Calculations on gaseous GaMe2(OH)⁻ (doublet, anion of: hydroxodimethylgallium) with ωB97X-D3(BJ) (remark: the ion is at best metastable) yield a ZPVE of 2.252 eV. Calculations on gaseous Hf(OiPr)4⁻ (doublet, anion of: tetraisopropoxohafnium) with ωB97X-D3(BJ) (remark: the ion is at best metastable) yield a ZPVE of 10.627 eV. With ωB97X-D3(BJ), we obtain for gaseous BH2(NH3) (name: amminedihydridoboron) a ZPVE of 1.598 eV, a lowest vibrational frequency in the harmonic approximation of 228 cm⁻¹ and a maximum harmonic vibrational wavenumber of 3600 cm⁻¹. Calculations on gaseous Mo(C6H6)(CO)2 (name: (benzene)dicarbonylmolybdenum) with ωB97X-D3(BJ) yield a ZPVE of 3.262 eV. With ωB97X-D3(BJ), we obtain for gaseous Mo(iPrCp)2⁺ (quartet, cation of: bis(isopropylcyclopentadienyl)molybdenum) a ZPVE of 9.280 eV. Calculations on gaseous Bi(OH) (name: hydroxobismuth) with ωB97X-D3(BJ) yield a ZPVE of 0.325 eV. With ωB97X-D3(BJ), we obtain for gaseous SnCl2(NHMe2)⁻ (doublet, anion of: dichloro(dimethylamine)tin) a ZPVE of 2.637 eV. With ωB97X-D3(BJ), we obtain for gaseous NbCl4(SMe) (name: tetrachloro(methanethiolato)niobium) a ZPVE of 1.242 eV. With ωB97X-D3(BJ), we obtain for gaseous SeI4 (name: selenium tetraiodide) a ZPVE of 0.076 eV, a lowest vibrational frequency in the harmonic approximation of 42 cm⁻¹ and a maximum harmonic vibrational wavenumber of 282 cm⁻¹. With ωB97X-D3(BJ), we obtain for gaseous W(O)Me⁻ (triplet, anion of: methyloxotungsten) a ZPVE of 0.972 eV, a lowest vibrational frequency in the harmonic approximation of 90 cm⁻¹ and a maximum harmonic vibrational wavenumber of 3110 cm⁻¹. With ωB97X-D3(BJ), we obtain for gaseous Ru(OAc)⁺ (triplet, cation of: (acetato)ruthenium) a ZPVE of 1.402 eV, a lowest vibrational frequency in the harmonic approximation of 48 cm⁻¹ and a maximum harmonic vibrational wavenumber of 3201 cm⁻¹. Calculations on gaseous Ir(CO)(CNMe)⁺ (singlet, cation of: carbonyl(methyl isocyanide)iridium) with ωB97X-D3(BJ) (remark: a ground state's spin is unsure; the ion may have a lower form) yield a ZPVE of 1.556 eV. With ωB97X-D3(BJ), we obtain for gaseous VOF⁺ (doublet, cation of: fluorooxovanadium) a ZPVE of 0.144 eV. With ωB97X-D3(BJ), we obtain for gaseous ZrCl3(OiPr) (name: trichloro(isopropoxo)zirconium) a ZPVE of 2.792 eV. With ωB97X-D3(BJ), we obtain for gaseous GaMe2(CH2tBu)⁺ (doublet, cation of: dimethyl(neopentyl)gallium) a ZPVE of 6.015 eV. Calculations on gaseous Si(O)MeF (name: fluoro(methyl)oxosilicon) with ωB97X-D3(BJ) yield a ZPVE of 1.188 eV, a lowest vibrational frequency in the harmonic approximation of 90 cm⁻¹ and a maximum harmonic vibrational wavenumber of 3188 cm⁻¹.